Relaxed structures from a DFT study of one Hf atom on free-standing monolayer 1H-WSe2 with O in place of one Se of the upper face

They can include metastable forms and reference structures, such as a clean host or a free molecule. Learned potentials proposed many of the starting structures, and made any amorphous part.

A slab (HfOSe53W27, net moment 2 μB), relaxed in r2SCAN+rVV10:
82
Lattice="14.8463 8.5715 0 -14.8463 8.5715 0 0 0 17" pbc="T T F"
Se 0.306 16.955 6.543
Se -3.288 5.96 6.85
Se 1.699 2.804 6.903
Se 8.032 8.423 6.85
Se -11.381 8.505 6.861
Se -8.179 8.546 6.95
Se -9.877 11.38 6.947
Se 0.043 11.418 6.948
Se 3.347 11.365 6.95
Se 1.781 14.159 6.861
Se 5.043 14.22 6.939
Se -1.588 14.254 6.904
Se -1.66 2.947 6.965
Se 6.545 5.632 6.966
Se -6.547 5.709 6.986
Se 0.004 5.733 6.967
Se 3.283 5.667 6.967
Se 4.888 8.509 6.98
Se 11.454 8.52 6.965
Se -4.934 8.64 6.979
Se -1.615 8.642 6.966
Se 1.65 8.553 6.96
Se -6.592 11.422 6.96
Se 6.62 11.371 6.986
Se 9.892 11.421 7.003
Se -3.276 11.45 6.967
Se -4.973 14.257 6.967
Hf 13.762 9.186 8.471
W -13.063 9.379 8.479
W 0.183 15.179 8.479
W 3.302 3.733 8.608
W 0.087 3.795 8.594
W 4.915 6.599 8.644
W 8.161 6.607 8.641
W -8.197 6.655 8.628
W 1.649 6.658 8.632
W -1.651 6.756 8.641
W -9.841 9.468 8.605
W -6.589 9.544 8.642
W 0.037 9.545 8.634
W 3.277 9.489 8.642
W -3.267 9.57 8.644
W -8.257 12.322 8.634
W 1.717 12.344 8.605
W 4.975 12.326 8.628
W -4.951 12.369 8.632
W -1.592 12.401 8.608
W -3.253 15.154 8.595
W 3.372 15.185 8.556
W -3.277 4.332 8.657
W -4.916 6.749 8.654
W 9.446 9.228 8.657
W 6.535 9.438 8.654
W 11.566 10.454 8.65
W 8.228 12.382 8.657
O 0.361 16.924 9.6
Se 1.658 2.686 10.224
Se -11.511 8.497 10.243
Se -1.507 14.348 10.224
Se 1.723 14.275 10.243
Se -1.621 2.925 10.263
Se 3.267 5.633 10.293
Se 6.546 5.621 10.316
Se -6.572 5.724 10.309
Se 0.013 5.695 10.277
Se -8.222 8.55 10.304
Se 1.643 8.549 10.315
Se 4.876 8.505 10.318
Se 11.493 8.497 10.264
Se -1.605 8.647 10.316
Se -4.938 8.652 10.318
Se -9.907 11.359 10.286
Se -6.592 11.429 10.315
Se 3.322 11.4 10.304
Se 6.594 11.385 10.309
Se 9.893 11.421 10.319
Se -3.254 11.481 10.293
Se 0.047 11.455 10.286
Se -4.935 14.268 10.278
Se 4.981 14.256 10.267
Se -3.278 5.965 10.457
Se 8.032 8.411 10.457

A slab (HfOSe53W27, net moment 2 μB), relaxed in r2SCAN+rVV10:
82
Lattice="14.8463 8.5715 0 -14.8463 8.5715 0 0 0 17" pbc="T T F"
Se -14.78 8.581 6.55
Se 1.89 14.158 6.578
Se 9.651 5.587 6.719
Se 11.364 8.435 6.734
Se -11.417 8.54 6.677
Se -4.891 2.884 6.846
Se 4.89 2.865 6.847
Se -1.638 3.155 6.792
Se -9.768 5.678 6.775
Se -6.539 5.72 6.831
Se 0.018 5.936 6.792
Se -8.221 8.57 6.82
Se -4.953 8.628 6.83
Se 1.674 8.643 6.84
Se -1.659 8.668 6.848
Se -6.683 11.404 6.85
Se 3.378 11.392 6.807
Se 6.66 11.399 6.838
Se -3.343 11.471 6.823
Se 0.011 11.462 6.795
Se -1.653 14.308 6.761
Se 1.581 2.875 6.888
Se 3.247 5.713 6.879
Se 6.486 5.694 6.866
Se -3.294 5.823 6.869
Se 4.952 8.549 6.854
Se 8.212 8.542 6.865
W 13.222 7.833 8.268
W 0.453 15.096 8.294
W -11.45 6.64 8.394
W -13.064 9.31 8.354
W -1.647 12.407 8.448
W 1.719 12.405 8.432
W -6.55 3.814 8.505
W 3.236 3.776 8.521
W 6.525 3.79 8.528
W -3.326 3.931 8.547
W -0.001 4.178 8.536
W 11.116 6.485 8.456
W 8.161 6.598 8.522
W -8.198 6.665 8.478
W 4.885 6.666 8.544
W -4.948 6.754 8.51
W -1.624 6.79 8.528
W 1.63 6.775 8.531
W -9.907 9.489 8.473
W -6.616 9.522 8.51
W 3.333 9.543 8.511
W 6.591 9.505 8.521
W -3.325 9.601 8.507
W 0.021 9.609 8.496
W 9.879 9.56 8.491
W -5.035 12.375 8.507
W 5.007 12.377 8.472
Hf -0.894 1.677 8.693
O 0.137 16.944 9.354
Se -1.596 14.433 9.985
Se 1.52 2.698 10.083
Se -9.843 5.71 10.12
Se -11.537 8.495 10.141
Se 11.59 8.544 10.074
Se 0.022 11.531 10.123
Se 3.34 11.46 10.141
Se -4.926 2.867 10.185
Se -6.571 5.73 10.165
Se 3.231 5.694 10.195
Se 6.504 5.689 10.206
Se -3.32 5.856 10.182
Se -8.262 8.556 10.158
Se -4.955 8.636 10.191
Se 4.944 8.577 10.203
Se 8.252 8.555 10.165
Se -1.651 8.699 10.176
Se 1.664 8.677 10.187
Se -9.969 11.381 10.177
Se -6.664 11.401 10.186
Se 6.63 11.433 10.162
Se -3.296 11.51 10.152
Se 1.793 14.275 10.161
Se 9.719 5.624 10.283
Se 0.017 5.948 10.277
Se -1.696 3.274 10.45

A slab (HfOSe53W27, net moment 2 μB), relaxed in r2SCAN+rVV10:
82
Lattice="14.8463 8.5715 0 -14.8463 8.5715 0 0 0 17" pbc="T T F"
Se 0.574 0.344 5.538
Hf 14.201 8.212 7.44
Se -1.624 2.824 8.086
Se 1.589 2.78 8.1
Se 4.91 2.848 8.116
Se -4.959 2.876 8.106
Se -9.923 5.73 8.113
Se -6.617 5.726 8.117
Se -3.304 5.703 8.117
Se -0.009 5.703 8.114
Se 3.272 5.687 8.117
Se 6.583 5.716 8.115
Se 9.899 5.727 8.1
Se -11.655 8.577 8.099
Se -8.296 8.581 8.116
Se -4.968 8.577 8.117
Se -1.661 8.571 8.116
Se 1.639 8.569 8.117
Se 4.933 8.571 8.118
Se 8.249 8.586 8.112
Se 11.584 8.603 8.079
Se -6.615 11.433 8.114
Se -3.296 11.441 8.112
Se 0 11.429 8.107
Se 3.275 11.449 8.117
Se 6.581 11.438 8.116
Se -1.614 14.321 8.081
Se 1.621 14.344 8.086
W 1.412 0.827 9.7
W -1.494 0.953 9.784
W -6.608 3.816 9.778
W -3.293 3.783 9.776
W -0.025 3.781 9.772
W 3.252 3.772 9.781
W 6.575 3.809 9.777
W -8.274 6.677 9.779
W -4.959 6.667 9.779
W -1.657 6.661 9.78
W 1.635 6.658 9.78
W 4.927 6.659 9.779
W 8.252 6.677 9.769
W 11.563 6.688 9.761
W -9.964 9.52 9.78
W -6.627 9.528 9.778
W -3.309 9.535 9.777
W -0.01 9.531 9.779
W 3.284 9.533 9.779
W 6.592 9.528 9.777
W 9.917 9.55 9.77
W -4.949 12.398 9.769
W -1.628 12.403 9.771
W 1.619 12.418 9.776
W 4.929 12.396 9.779
W 3.251 15.25 9.771
W 0.067 15.392 9.785
O 14.815 8.566 10.872
Se 1.585 2.741 11.415
Se 4.912 2.848 11.44
Se -9.929 5.735 11.441
Se -6.615 5.723 11.443
Se -3.307 5.701 11.439
Se -0.009 5.696 11.442
Se 3.273 5.686 11.444
Se 6.592 5.719 11.436
Se 9.915 5.737 11.427
Se -11.69 8.592 11.414
Se -8.296 8.582 11.443
Se -4.966 8.58 11.44
Se -1.662 8.574 11.442
Se 1.638 8.571 11.444
Se 4.937 8.572 11.44
Se 8.266 8.585 11.432
Se 11.615 8.575 11.425
Se -6.608 11.439 11.436
Se -0.014 11.447 11.443
Se 3.273 11.448 11.439
Se 6.584 11.436 11.442
Se 9.895 11.426 11.442
Se -3.289 11.456 11.433
Se -1.624 14.362 11.426
Se -1.635 2.827 11.462
Se 1.62 14.333 11.462

A slab (HfOSe53W27, net moment 2 μB), relaxed in r2SCAN+rVV10:
82
Lattice="14.8463 8.5715 0 -14.8463 8.5715 0 0 0 17" pbc="T T F"
Se -1.82 3.617 6.316
Se 0.409 16.756 6.47
Se 1.599 2.765 6.846
Se 0.028 5.976 6.873
Se -11.399 8.503 6.912
Se 1.778 14.116 6.935
Se -6.591 5.746 7.043
Se 3.282 5.729 6.99
Se -3.395 5.947 6.986
Se -8.206 8.579 7.045
Se 4.938 8.559 7.042
Se -9.897 11.422 6.991
Se 6.591 11.406 7.041
Se 9.815 11.395 6.955
Se 5.019 14.243 7.012
Se 6.59 5.712 7.065
Se 9.869 5.704 7.086
Se 8.251 8.542 7.086
Se -4.956 8.663 7.081
Se -1.674 8.7 7.065
Se 1.648 8.653 7.053
Se -6.601 11.445 7.091
Se 3.325 11.395 7.061
Se -3.295 11.495 7.129
Se -0.029 11.467 7.093
Se -1.687 14.326 7.153
Hf -0.998 1.536 7.321
Se 11.691 8.584 7.33
W -0.046 4.027 8.403
W -3.383 3.895 8.468
W -13.139 9.298 8.482
W 3.231 3.768 8.59
W -1.64 6.74 8.643
W 0.266 15.176 8.596
W 3.349 15.193 8.638
W -6.592 3.813 8.681
W 6.551 3.8 8.715
W -8.238 6.67 8.706
W -4.975 6.748 8.726
W 1.632 6.707 8.663
W 4.91 6.652 8.698
W -9.902 9.511 8.668
W 3.312 9.515 8.731
W 6.573 9.505 8.717
W -0.001 9.569 8.748
W 1.682 12.356 8.732
W 4.97 12.37 8.713
W 8.229 6.638 8.766
W -6.611 9.542 8.753
W -3.316 9.581 8.775
W 9.855 9.57 8.754
W -4.979 12.402 8.785
W -1.634 12.43 8.788
W 11.376 6.632 8.863
W 13.378 8.561 9.427
Se -1.613 2.607 9.733
O 0.384 16.842 9.796
Se 1.478 2.744 10.084
Se 4.834 2.849 10.318
Se -4.881 2.937 10.308
Se 3.229 5.639 10.305
Se -3.273 5.688 10.268
Se -0.027 5.689 10.289
Se -11.578 8.546 10.303
Se -9.881 5.713 10.361
Se -6.598 5.714 10.371
Se 6.524 5.694 10.389
Se 4.934 8.536 10.39
Se -8.287 8.573 10.379
Se -4.963 8.603 10.435
Se -1.65 8.576 10.393
Se 1.648 8.561 10.385
Se 8.187 8.584 10.398
Se -6.668 11.43 10.418
Se 3.334 11.413 10.398
Se 6.621 11.427 10.369
Se 0.019 11.46 10.434
Se 1.744 14.267 10.382
Se -1.542 14.475 10.387
Se 9.787 5.657 10.518
Se -3.295 11.48 10.453
Se 11.256 8.504 10.684

A slab (HfOSe53W27, net moment 2 μB), relaxed in r2SCAN+rVV10:
82
Lattice="14.8463 8.5715 0 -14.8463 8.5715 0 0 0 17" pbc="T T F"
Se 0 16.464 5.537
Hf -0.012 0.728 7.441
Se -1.657 2.798 8.082
Se 1.637 2.798 8.08
Se -6.613 5.714 8.117
Se -3.31 5.695 8.113
Se -0.01 5.696 8.101
Se 3.291 5.695 8.113
Se 6.595 5.714 8.117
Se 9.904 5.718 8.114
Se -11.609 8.557 8.087
Se -8.276 8.572 8.118
Se -4.955 8.575 8.119
Se -1.657 8.573 8.115
Se 1.639 8.573 8.115
Se 4.936 8.575 8.118
Se 8.257 8.572 8.118
Se 11.591 8.557 8.087
Se -9.897 11.418 8.107
Se -6.6 11.428 8.118
Se 6.581 11.429 8.118
Se 9.878 11.418 8.107
Se -3.288 11.455 8.117
Se -0.009 11.456 8.116
Se 3.269 11.455 8.117
Se 4.924 14.289 8.114
Se -1.612 14.366 8.101
Se 1.593 14.367 8.102
W -0.011 15.497 9.702
W -3.311 3.77 9.772
W -0.009 3.775 9.763
W 3.292 3.769 9.771
W 6.589 3.804 9.779
W -1.655 6.647 9.77
W 1.636 6.647 9.77
W -11.579 6.693 9.772
W -8.269 6.666 9.781
W -4.954 6.66 9.778
W 4.935 6.66 9.777
W 8.25 6.666 9.78
W 11.56 6.693 9.772
W -13.294 9.38 9.785
W 13.275 9.377 9.786
W -9.943 9.522 9.777
W -6.613 9.522 9.78
W -3.302 9.536 9.78
W -0.009 9.534 9.778
W 3.283 9.536 9.779
W 6.594 9.522 9.78
W 9.925 9.522 9.777
W -4.947 12.388 9.781
W -1.64 12.43 9.781
W 1.621 12.43 9.781
W 4.929 12.388 9.781
W 8.239 12.376 9.779
O -0.009 0.02 10.874
Se -1.616 2.786 11.427
Se 1.598 2.786 11.427
Se 4.927 2.85 11.443
Se -6.61 5.713 11.443
Se -3.3 5.681 11.434
Se -0.009 5.678 11.428
Se 3.282 5.681 11.433
Se 6.591 5.714 11.443
Se 9.91 5.721 11.442
Se -8.276 8.574 11.44
Se -4.953 8.572 11.441
Se -1.656 8.564 11.437
Se 1.637 8.564 11.436
Se 4.934 8.572 11.441
Se 8.257 8.575 11.439
Se -6.603 11.429 11.444
Se 6.584 11.429 11.444
Se 9.9 11.421 11.443
Se -3.286 11.455 11.444
Se -0.009 11.455 11.441
Se 3.268 11.455 11.444
Se 4.917 14.293 11.442
Se -1.581 14.389 11.416
Se 1.563 14.389 11.415
Se -11.601 8.563 11.463
Se 11.582 8.563 11.463
